{"compound": "HfH2(101) (I4/mmm) on top of CaSnO3(010) (Pnma)", "method": "r2SCAN+rVV10", "remark": "this method failed a lab check: work of separation", "work of separation [J/m²]": 2.76}